Simulation summary

| Crystal | Symmetry | System | Method | Remark | Result |
|---|---|---|---|---|---|
| Zr2Si | I4/mcm | - | PBEsol | - | D(E) averaged from about 0.2 eV below to about 0.2 eV above EF 0.512 states/eV per atom |
| TiGe | P4/mmm | - | OFR2 | - | D(E) averaged from about 0.2 eV below to about 0.2 eV above EF 0.541 states/eV per atom |
| HfNi2As2 | P-3m1 | - | r2SCAN-L | - | D(E) averaged from about 0.2 eV below to about 0.2 eV above EF 0.594 states/eV per atom |
| SrAuZn | Imma | on the lattice of SrRhZn | optB86b-vdW | - | D(E) averaged from about 0.2 eV below to about 0.2 eV above EF 0.563 states/eV per atom |
| Au5Y | F-43m | - | optPBE-vdW | - | D(E) averaged from about 0.2 eV below to about 0.2 eV above EF 0.568 states/eV per atom |
| hcp Ir | P63/mmc | +3.6% biaxial strain parallel to (11-20), zero out-of-plane strain | LDA | - | D(E) averaged from about 0.2 eV below to about 0.2 eV above EF 1.330 states/eV per atom; Fermi velocity averaged over the Fermi surface 4.893 10⁵ m/s |
| Cu3Au-type MgPt3 | - | - | MS-B86bl | - | D(E) averaged from about 0.2 eV below to about 0.2 eV above EF 0.792 states/eV per atom; Fermi velocity averaged over the Fermi surface 4.810 10⁵ m/s |
| Pt2MoW | Pmm2 | - | sX-LDA | - | D(E) averaged from about 0.2 eV below to about 0.2 eV above EF 0.511 states/eV per atom; Fermi velocity averaged over the Fermi surface 5.514 10⁵ m/s |
| In2Ag2MgSr | P-3m1 | - | optB86b-vdW | - | D(E) averaged from about 0.2 eV below to about 0.2 eV above EF 0.436 states/eV per atom |
| Ga2Pt2Ba | I4/mmm | - | vdW-DF2 | - | D(E) averaged from about 0.2 eV below to about 0.2 eV above EF 0.535 states/eV per atom |
| ZnNaLi2F6 | Fm-3m | - | r2SCAN+SOC | doubtful: the average over energy may be far from the value at the Fermi level itself, and can even change the other way | D(E) averaged from about 0.2 eV below to about 0.2 eV above EF 0.829 states/eV per atom |
| RuHfC | P-62m | - | HSE06 | - | D(E) averaged from about 0.2 eV below to about 0.2 eV above EF 0.392 states/eV per atom |
| LiCuPt2 | Fm-3m | - | HSEsol | - | D(E) averaged from about 0.2 eV below to about 0.2 eV above EF 0.375 states/eV per atom; Fermi velocity averaged over the Fermi surface 6.622 10⁵ m/s; G_Hill 42.00 GPa; E_VRH 116.6 GPa; c11 185.6 GPa; c12 168.4 GPa |
| InWTi2 | P4/mmm | under uniaxial strain of +3% in the [110] direction, other dimensions fixed | HSE03+SOC | - | D(E) averaged from about 0.2 eV below to about 0.2 eV above EF 0.499 states/eV per atom; Fermi velocity averaged over the Fermi surface 3.920 10⁵ m/s; elastic strain energy 12.59 meV per atom; axial stress under uniaxial loading (tensile positive) 7.503 GPa |
| Pb3Sn3Si2 | P3m1 | - | PBEsol | - | D(E) averaged from about 0.2 eV below to about 0.2 eV above EF 0.236 states/eV per atom; G_Hill 17.21 GPa; E_VRH 45.38 GPa; c11 64.37 GPa; c12 32.74 GPa; c13 24.99 GPa |
| GaNb2C MAX phase | - | biaxial ε∥ = +1.5%, (0001) plane | r2SCAN+D3(BJ)-ATM+SOC | - | D(E) averaged from about 0.2 eV below to about 0.2 eV above EF 0.434 states/eV per atom; elastic strain energy 5.724 meV per atom; mean biaxial stress (tension positive) 4.027 GPa |
| Mo2Ti2C3N | Cmmm | - | HSE06 | - | D(E) averaged from about 0.2 eV below to about 0.2 eV above EF 0.220 states/eV per atom |
| ZnCuPt2 | Cmmm | - | PBEsol | - | D(E) averaged from about 0.2 eV below to about 0.2 eV above EF 0.407 states/eV per atom; Fermi velocity averaged over the Fermi surface 6.410 10⁵ m/s; G_Hill 69.76 GPa; E_VRH 188.9 GPa; isotropically averaged Drude plasma energy 6.420 eV; ρ0λ averaged over transport directions 9.373 10⁻¹⁶ Ω m² |
| YCoIrGe2 | I-4m2 | - | r2SCAN | - | D(E) averaged from about 0.2 eV below to about 0.2 eV above EF 0.378 states/eV per atom; G_Hill 82.48 GPa; E_VRH 209.5 GPa; c11 249.1 GPa; c12 107.0 GPa; c13 101.6 GPa |
| MoTaTi2C4 | P2/m | - | PBEsol | - | D(E) averaged from about 0.2 eV below to about 0.2 eV above EF 0.361 states/eV per atom; G_Hill 215.4 GPa; E_VRH 524.4 GPa; Voigt-Reuss-Hill Poisson ratio ν_VRH 0.217; longitudinal wave speed cL in a polycrystal 8.344 km/s; vt (polycrystal) 5.016 km/s |
| Ca2N2F | C2/c | - | LDA | - | D(E) averaged from about 0.2 eV below to about 0.2 eV above EF 0.290 states/eV per atom |
| InZn2Rh3 | P4/mmm | - | HSE06 | - | D(E) averaged from about 0.2 eV below to about 0.2 eV above EF 0.292 states/eV per atom |
| AlCu4Sc | F-43m | - | HSEsol | - | D(E) averaged from about 0.2 eV below to about 0.2 eV above EF 0.093 states/eV per atom |
| YB2C2 | I4/mcm | - | rev-vdW-DF2 | - | D(E) averaged from about 0.2 eV below to about 0.2 eV above EF 0.169 states/eV per atom |
| PtMgP | P-6m2 | lattice fixed to that of MgNiP | SCAN | - | D(E) averaged from about 0.2 eV below to about 0.2 eV above EF 0.272 states/eV per atom; Fermi velocity averaged over the Fermi surface 10.12 10⁵ m/s |
| Ga4N3As | Pmm2 | - | HSEsol | - | D(E) averaged from about 0.2 eV below to about 0.2 eV above EF 0.041 states/eV per atom |
| Cu3Mg2S4Te | R3m | uniaxially strained by -3% along [0001] | r2SCAN | - | D(E) averaged from about 0.2 eV below to about 0.2 eV above EF 0.701 states/eV per atom; elastic strain energy 5.470 meV per atom; axial stress under uniaxial loading (tensile positive) -2.600 GPa |
| Y4BNS2 | P2/m | - | LDA | - | D(E) averaged from about 0.2 eV below to about 0.2 eV above EF 0.224 states/eV per atom |
| Pd2Ta5 | I4/mmm | biaxial ε∥ = +1.6%, (001) plane | PBEsol | - | D(E) averaged from about 0.2 eV below to about 0.2 eV above EF 0.860 states/eV per atom; elastic strain energy 7.797 meV per atom; mean biaxial stress (tension positive) 4.200 GPa |
| Sn2YMg | P4/mmm | shear strain of +0.75% between the [001] and [110] directions | PBEsol | - | D(E) averaged from about 0.2 eV below to about 0.2 eV above EF 0.467 states/eV per atom; Fermi velocity averaged over the Fermi surface 6.900 10⁵ m/s; elastic strain energy 0.130 meV per atom; tangential stress 0.232 GPa |
| A15 RhNb3 | - | under uniaxial strain of +1% in the [110] direction, other dimensions fixed | PBEsol | - | D(E) averaged from about 0.2 eV below to about 0.2 eV above EF 0.788 states/eV per atom; elastic strain energy 1.689 meV per atom; axial stress under uniaxial loading (tensile positive) 3.228 GPa |
| InTi2C MAX phase | - | +3.6% biaxial strain parallel to (10-10), zero out-of-plane strain | rMS-RPBEl | - | D(E) averaged from about 0.2 eV below to about 0.2 eV above EF 0.317 states/eV per atom |